DFT results

formula; symmetry; system; functional; remark; result
theta-Al2O3; -; +0.5% (001) biaxial strain; PBE; -; "total energy per atom referenced to zero strain 0.585 meV atom⁻¹; average in-plane normal stress (+ tensile, − compressive) 1.946 GPa"
monoclinic LaYNb2O8; C2, #5; ε = -1.5% along [010], all other strain components zero; MACE-MPA-0 (machine-learned potential); -; "total energy per atom referenced to zero strain 1.718 meV atom⁻¹; uniaxial tensile stress (negative in compression) -2.760 GPa"
Cs2NaInCl6; Fm-3m; +0.8% biaxial strain in the (001) plane; optB88-vdW; -; "total energy per atom referenced to zero strain 0.628 meV atom⁻¹; average in-plane normal stress (+ tensile, − compressive) 0.411 GPa"
rhombohedral GaLaO3; R-3c; +2.4% biaxial strain in the (0001) plane, other dimensions held; PBE; -; "total energy per atom referenced to zero strain 16.69 meV atom⁻¹; average in-plane normal stress (+ tensile, − compressive) 8.704 GPa"
cubic perovskite BaZrO3; -; +1.5% (001) biaxial strain; rigid-ion Morse (force field); -; "total energy per atom referenced to zero strain 8.226 meV atom⁻¹; average in-plane normal stress (+ tensile, − compressive) 5.715 GPa"
rhombohedral SnGeSi12; R3m, #160; -1.5% (0001) biaxial strain; GFN1-xTB (tight binding); -; "total energy per atom referenced to zero strain 5.168 meV atom⁻¹; average in-plane normal stress (+ tensile, − compressive) -2.424 GPa"
orthorhombic Pb3Se2Te; Immm, #71; -0.8% [010] uniaxial strain; GFN1-xTB (tight binding); -; "total energy per atom referenced to zero strain 1.703 meV atom⁻¹; uniaxial tensile stress (negative in compression) -2.495 GPa"
W4Se7Te; P3m1; -3% biaxial strain in the (0001) plane; SevenNet-0+D3(BJ) (machine-learned potential); -; "total energy per atom referenced to zero strain 25.48 meV atom⁻¹; average in-plane normal stress (+ tensile, − compressive) -6.787 GPa"
rhombohedral ordered Ge0.9Si0.1; R3m, #160; -2% [11-20] uniaxial strain; Tersoff (force field); -; "total energy per atom referenced to zero strain 4.089 meV atom⁻¹; uniaxial tensile stress (negative in compression) -2.883 GPa"
orthorhombic TaVO5; Pnma, #62; -3.6% (001) biaxial strain; PET-OMat-S+D3(BJ) (machine-learned potential); -; "total energy per atom referenced to zero strain 21.30 meV atom⁻¹; average in-plane normal stress (+ tensile, − compressive) -5.619 GPa"
tetragonal MnFe4B2P; I4/mcm, #140; -1.5% (100) biaxial strain; CHGNet 0.3.0 (machine-learned potential); -; "total energy per atom referenced to zero strain 2.043 meV atom⁻¹; average in-plane normal stress (+ tensile, − compressive) -2.090 GPa"
rhombohedral ordered Sc0.75In0.25N; R-3m, #166; ε = -4.5% along [0001], all other strain components zero; PBEsol; doubtful; total energy per atom referenced to zero strain 30.41 meV atom⁻¹
cubic NaCsGeCl6; F-43m, #216; +0.8% (110) biaxial strain; CHGNet 0.3.0 (machine-learned potential); -; "total energy per atom referenced to zero strain -0.833 meV atom⁻¹; average in-plane normal stress (+ tensile, − compressive) 0.097 GPa"
cubic AlVRe2; F-43m, #216; +3% [001] uniaxial strain; CHGNet 0.3.0 (machine-learned potential); -; "total energy per atom referenced to zero strain -0.753 meV atom⁻¹; uniaxial tensile stress (negative in compression) -0.576 GPa"
monoclinic HgMnS2; Cm, #8; -2.4% biaxial strain in (001), no Poisson relaxation; MACE-MPA-0 (machine-learned potential); doubtful; "total energy per atom referenced to zero strain 9.120 meV atom⁻¹; average in-plane normal stress (+ tensile, − compressive) -2.533 GPa"
AsTe; Fm-3m; +1.6% uniaxial strain along [111]; PBE; -; "total energy per atom referenced to zero strain 0.384 meV atom⁻¹; uniaxial tensile stress (negative in compression) 0.555 GPa"